First-principles data

- Sc2Mn12P7 (space group P-6): DFT-r2SCAN states at the Fermi level 0.46 per eV per atom
- Th3PuO8 (space group R-3m): DFT-r2SCAN formation energy -4.03 eV per atom